Computed values

With WC, we obtain for Ta2Co3NiSi4 (space group C222) (remark: doubtful: it includes the strain energy of another functional's geometry) an E_form of -0.53 eV atom⁻¹. With LAK, we obtain for TaCu3Al (space group Cmcm) (remark: doubtful: it includes the strain energy of another functional's geometry) an E_form of 0.00 eV atom⁻¹. Calculations on Hg3Zn4S3Te4 (space group R3m) with PBEsol yield an E_form of -0.32 eV atom⁻¹. With PBEsol, we obtain for ordered YAgSe0.75S0.25Te (space group Pm) an E_form of -1.08 eV atom⁻¹. Calculations on Cs2GeClBr3 (space group Immm) with HSE06 yield an E_form of -1.47 eV atom⁻¹. With HSE06, we obtain for MgAuSb (space group P63mc) (remark: doubtful: it includes the strain energy of another functional's geometry) an E_form of -0.38 eV atom⁻¹. With PBEsol, we obtain for ordered In0.5Al0.5Ni (space group P4/mmm) an E_form of -0.40 eV atom⁻¹. With N12, we obtain for Sc3Hf2N4 (space group R-3m) an E_form of -1.61 eV atom⁻¹.